First-principles data

compound	space group	case	functional	DOS within ~0.4 eV of E$_F$ [states/eV per atom]
AuGa$_2$Se$_4$	P$\bar{4}$2m	-	PBEsol	0.432
Sc$_4$Sb$_3$Se	Pmm2	neutral point defect Sc$_{Sb}$ (site 1 of 3), 32-atom supercell	LDA	0.666